Calculated properties

At the HSE06@PBE level, a sheet of SnF4 (I4/mmm) (4 layers) shows a theoretical min. direct gap of 5.952 eV. At the PET-OMAD-S (machine-learned potential) level, a Li-on-Mg substitution in Mg$_3$Sc (Pm$\bar{3}$m, cubic) (on 1 of 24 sublattice sites) shows a ΔE$_{sub}$ of 0.40 eV. According to PBE, a (100) slab of Cs$_2$S$_3$ (Cmc2$_1$, orthorhombic) (d$_{slab}$ = 11.4 Å) has an ionization potential (IP) of 3.84 eV. At the PBEsol level, a (0001) film of Sc2O3 (about 7 Å thick, with Se for the outermost O) shows an average DOS within approximately ±0.2 eV of the Fermi level of 0.658 states/eV per atom.